The (100) surface of YNbSi (space group I4/mmm) (5.9 Å film) was studied in r²SCAN, where its DOS within ~0.2 eV of EF equals 1.004 states/eV per atom.

Within HSE12s, Zn2Ca2SrSi2 (space group R-3m, no. 166) is found to have a DOS within ~0.2 eV of EF of 0.257 states/eV per atom.

The (100) surface plane of Sn3HgSbAs (space group P21/m, no. 11) (film 8.7 angstroms in thickness) was studied in r²SCAN, where its DOS within ~0.2 eV of EF equals 0.342 states/eV per atom.

RhCu3Al6 (space group P3m1) was studied in HSE, where its DOS within ~0.2 eV of EF equals 0.145 states/eV per atom.

The (001) surface plane of Pt2Ta (space group I4/mmm, no. 139) (film 12.6 angstroms in thickness) was studied in r²SCAN+SOC, where its DOS within ~0.2 eV of EF equals 0.501 states/eV per atom.

The (010) surface plane of In3AgAu2YCa2 (space group Amm2, no. 38) (film 20.3 angstroms in thickness) was studied in AM05 (remark: doubtful), where its DOS within ~0.2 eV of EF equals 0.565 states/eV per atom.

The (100) surface of LaMnFeSi2 (space group I-4m2) (7.9 Å film) was studied in GGA-PBEsol, where its DOS within ~0.2 eV of EF equals 0.727 states/eV per atom, its spin polarisation of the electronic states near the Fermi level equals -19.22 % and its largest local magnetic moment (spin contribution) equals 2.537 μB.

The (100) surface plane of RhV7 (space group I4/mmm, no. 139) (film 10.4 angstroms in thickness) was studied in HSE, where its DOS within ~0.2 eV of EF equals 0.642 states/eV per atom.